Calculated properties

We ran LDA on Pt4VS6Se4 (P3m1) and found that its density of states within about 0.4 eV of the Fermi energy is 0.275 states/eV per atom, its spin polarization near the Fermi level is 54.20 % and its highest spin moment of any atom is 1.386 μ_B. We ran LDA on HfTe (P63/mmc) and found that its calculated E_gap is 0.00 eV.